Computed values

We ran PBEsol on Ni4Pt3 (space group No. 12) (spin-paired calculation) (remark: doubtful: it includes the strain energy of another functional's geometry) and found that its energy with respect to the ferromagnetically initialized state is 52.78 meV per Ni atom. We ran LAK on Ni3Zn2O5 (space group No. 166) (spin-paired calculation) (remark: doubtful: it includes the strain energy of another functional's geometry) and found that its energy with respect to the ferromagnetically initialized state is 1326 meV per Ni atom.